Simulation summary

crystal  space group  case  functional  remark  ionization energy [eV]
Cd2SSe  P3m1, trigonal  (11-20)-oriented surface  DFT (r2SCAN)  -  6.09
BeNO2P  Cc, monoclinic  (0 1 0)-oriented surface  DFT (r2SCAN)  -  7.34
CrO12Sm6  R-3, rhombohedral  (21-31)-oriented surface, spin-unpolarized  DFT (r2SCAN)  4f levels left out  5.81
Al6C5Mn  P2/c, monoclinic  (1 0 0)-oriented surface  DFT (r2SCAN)  -  3.77
Li2MgSi4Se2S2  P-3m1  (0001) surface  r²SCAN+rVV10  -  3.51
Al2O6Te  P-31m, trigonal  (11-20)-oriented surface  DFT (r2SCAN)  -  8.00
xenotime O4PY  I41/amd, tetragonal  (1 0 0)-oriented surface  DFT (r2SCAN)  -  7.54
AsCs3Te3  P21/c, monoclinic  (1 1 0)-oriented surface  r²SCAN+rVV10  -  3.90
As4Ga2SnZn  I-42m, tetragonal  (1 0 2)-oriented surface  r²SCAN+rVV10  -  5.10
MgO4Zn3  P63mc, hexagonal  (10-10)-oriented surface  DFT (r2SCAN)  -  6.16
Bi2O4Sr  C2/c, monoclinic  (1 0 -1)-oriented surface  r²SCAN+rVV10  -  5.28
HfI2  P63/mmc  (0001) surface  r²SCAN+rVV10  -  3.33
K4ZnSeS2  P-1  (001) surface  DFT (r2SCAN)  -  3.89
LiInP  P63/mmc  (0001) surface  DFT (r2SCAN)  -  3.34
NO5TiWY  Pna21, orthorhombic  (3 1 0)-oriented surface  DFT (r2SCAN)  -  6.37
B2O6PRb  I-42d, tetragonal  (0 0 1)-oriented surface  DFT (r2SCAN)  -  6.98
CdIn2SiAs4  I-42m  (102) surface  r²SCAN+rVV10  -  5.20
Mn3O8Ta2  I41/a, tetragonal  (1 2 1)-oriented surface  r²SCAN+U  -  5.05
N16W4Y7Zr  R-3m, rhombohedral  (10-11)-oriented surface  DFT (r2SCAN)  -  4.36
O6Sn2Zr  Cmmm, orthorhombic  (0 1 0)-oriented surface  DFT (r2SCAN)  -  7.57
BH4P  P212121, orthorhombic  (0 1 0)-oriented surface  r²SCAN+rVV10  -  6.83
Ca2Mg(CO3)3  P31c  (10-10) surface  DFT (r2SCAN)  -  5.87
MgCdS2  R3m  (11-20) surface  r²SCAN+rVV10  -  6.43
AsSTm  Pnma, orthorhombic  (1 0 0)-oriented surface  r²SCAN+rVV10  4f levels left out  5.68